Simulation summary

Formula & Space group & Case & Method & Remark & Result \\
\hline
gas-phase reaction HfCp2Cl2 + Si(OH)(NH2)3 → Hf(OSi(NH2)3)CpCl2 + CpH & - & second reactant: a molecular model of a silanol on nitride; surface modeled: silicon nitride & ωB97X-D3(BJ) & the new group bends back onto the metal, which a surface may not allow & length of the newly formed Hf–O bond in the first product 2.00 Å; Hf–O Mayer bond order in the first product (new bond) 0.95; Hirshfeld partial charge on the Hf atom of the first product 0.60 e \\
vanadium silicide VSi$_{2}$ & P6$_{2}$22 & interstitial N diffusion, along the fastest axis, parallel to the (001) plane, NH$_{3}$ and H$_{2}$ partial pressures of 1 bar each, dilute-solution approximation, compound formation neglected & r2SCAN+rVV10 + harmonic transition-state theory on rescaled r2SCAN geometries and vibrations & not checked against measurements & log10 permeability in atoms/(m·s) at 100 °C -18.9; log10 permeability in atoms/(m·s) at 400 °C -0.2; log10 permeability in atoms/(m·s) at 800 °C 8.8 \\
amorphous 1:1:2 indium-gallium-zinc oxide & - & In atom (bonded to 5 O; to 6 O without the defect; 2.33 Å from the defect) at an O vacancy (charge +2; the missing O was bonded to 2 In and 1 Ga; nearest metals In at 2.3 Å, In at 2.3 Å, Ga at 3.2 Å, Ga at 3.3 Å and Ga at 3.3 Å) & r²SCAN & such values missed their lab check, which had only other elements; a learned potential made the glass; includes a lasting rearrangement of the glass & ¹¹⁵In quadrupole coupling C_Q (eQV_zz/h) 292 MHz; quadrupolar asymmetry parameter η$_{Q}$ 0.62 \\
amorphous Si$_{40}$C$_{44}$H$_{60}$ (SiC:H, [H] = 42 at.%) & - & reaction Si-CH3 + HBr → Si-Br + CH4 of one molecule with one Si-CH3 bond, at a representative 1.86 Å Si–C bond, with the attacked Si coordinated by 4 C, and the leaving C by 3 H and 1 Si at 107°, 113° and 114° to that bond & PBE0-D3(BJ) on r2SCAN+rVV10 geometries & the glass is a bond-switching model & calculated HOMO–LUMO gap at Γ of the initial molecule-free cell 4.35 eV; calculated cell bandgap at the Γ point with the molecule adjacent, prior to reaction 4.34 eV; calculated cell bandgap at the Γ point after the reaction 4.42 eV \\